Computed values

monoclinic Al1 In1 N4 Sc2 (Cm) by GGA-PBEsol -> static dielectric constant 41.2